Computed values

LAK on r2SCAN geometries run on InGaZnO4 (amorphous), Ga atom (with a share of the trapped electrons; neighbours O at 1.85, 1.86 and 1.93 Å; nearest metal Zn at 2.50 Å; 2.21 Å from the defect) at interstitial H (charge -1; as a hydroxyl; nearest metals Ga at 2.2 Å, Zn at 2.3 Å, Ga at 2.7 Å, Ga at 2.7 Å and In at 3.0 Å) (remark: such values missed their lab check; a learned potential made the glass; metals trap two of the electrons, and in HSE06 such forms are almost never as stable as charge +1) finished: ⁷¹Ga QCC (C_Q) = 8.0 MHz, η (EFG) = 0.69
DFT-r2SCAN run on Ga2O3 (amorphous), Ga atom (bonded to 4 O; 2.85 Å from the defect) at an O vacancy holding two H (charge +2; as one H on metal and a hydroxyl; the missing O was bonded to 4 Ga; nearest metals Ga at 1.8 Å, Ga at 2.1 Å, Ga at 2.2 Å, Ga at 2.4 Å and Ga at 3.3 Å) (remark: such values missed their lab check; a learned potential made the glass) finished: ⁷¹Ga QCC (C_Q) = 12.4 MHz, η (EFG) = 0.72